First-principles data

When HfSi2 (space group Cmcm) (C49 structure, axes c < a < b, in tension along [001], other stresses relaxed) is calculated with DFT (r2SCAN) (remark: past the first instability in r2SCAN), the length of the most stretched Si–Si bond at 26.2% tensile strain is 2.727 Å. When elemental silicon (space group P6$_{3}$/mmc) (hexagonal-diamond structure, in tension along [2-1-10], other stresses relaxed) is calculated with DFT (r2SCAN), the length of the most stretched Si–Si bond at 12.5% tensile strain is 2.474 Å, the length of the most stretched Si–Si bond at 15% tensile strain is 2.500 Å, the length of the most stretched Si–Si bond at 17.5% tensile strain is 2.529 Å, the length of the most stretched Si–Si bond at 20% tensile strain is 2.557 Å, the length of the most stretched Si–Si bond at 22.5% tensile strain is 2.578 Å and the length of the most stretched Si–Si bond at 25% tensile strain is 2.598 Å. We ran DFT (r2SCAN) on cobalt disilicide (space group Fm$\bar{3}$m) (cubic fluorite, shear plane (110), shear direction [001], all other σ$_{ij}$ = 0) and found that its d(Si–Si) (most elongated Si–Si bond, shear strain γ = 0%) is 2.656 Å, its d(Si–Si) (most elongated Si–Si bond, shear strain γ = 1.4%) is 2.673 Å, its d(Si–Si) (most elongated Si–Si bond, shear strain γ = 3.5%) is 2.702 Å, its d(Si–Si) (most elongated Si–Si bond, shear strain γ = 7%) is 2.759 Å and its d(Si–Si) (most elongated Si–Si bond, shear strain γ = 10.5%) is 2.825 Å.